Simulation summary

r2SCAN+D3(BJ) run on Hf4ZrSe10 (space group No. 12), sheet, 2 layers finished: ionization potential (IP) = 5.89 eV
LDA run on ZrCuGa (110) (space group No. 216), 12.5 Å film (remark: doubtful: it includes the strain energy of another functional's geometry) finished: surface energy = 2.20 J/m²
LDA run on α-NiMoO4, Cr substitutional on Ni (site 2 of 2), 1 in 4 finished: net magnetic moment of the simulation cell (spin only) = 8 Bohr magnetons, highest spin moment of any atom = 2.473 Bohr magnetons
PBEsol run on weissbergite (TlSbS2) (space group No. 2), (001) slab, 11.2 Å film finished: E_vac − E_CBM = 3.97 eV
BLYP run on CsPtF6 (11-20) (space group No. 166), 12.0 Å film finished: E_vac − EF = 7.46 eV
r²SCAN run on HfCrP (space group P-62m), (10-10) surface, 17.0 Å film finished: magnetic moment per atom = 0.25 μB/atom
r²SCAN run on SrCuO2 (space group Cmcm), Se substituting for Cu, 1 in 8 finished: electronic DOS in a window of about ±0.4 eV centered on the Fermi energy = 0.177 states/eV per atom
vdW-DF3-opt2 run on HfZrAu2 (space group No. 99), neutral Au vacancy (next to 8 Au, 2 Hf and 4 Zr), 32-atom cell finished: electronic DOS in a window of about ±0.4 eV centered on the Fermi energy = 0.550 states/eV per atom
HSE06 run on BeZn3S4 (100) (space group No. 121), 13.1 Å film finished: ionization potential (IP) = 7.06 eV
PBEsol run on CoCrP2 (space group P21/m), (010) surface, 10.7 Å film finished: E_vac − EF = 4.79 eV
HSE06 run on ZrPdSn (space group Pnma), (100) surface, 13.0 Å film finished: calculated bandgap = 0.00 eV
HSE06 run on ScBi2S4Br (space group C2/m), neutral S-on-Bi antisite, 48-atom cell finished: calculated largest Eg near the Fermi energy = 0.921 eV, calculated E_gap (HOMO-LUMO) = 0.921 eV, net magnetic moment of the simulation cell (spin only) = 1 Bohr magnetons, highest spin moment of any atom = 0.206 Bohr magnetons